Simulation summary

V_O + N near the interface of a-HfO2 on a-In2O3, in the amorphous In2O3, 1.3 Å away from interface 1 | HISS (remark: one site in one model; one charge is only metastable; the glass itself may hold the carrier; includes a wider rearrangement of the stack; the same calculation in HSE06 missed its lab check) | (+1/0) charge transition level above the a-In2O3 VBM 3.20 eV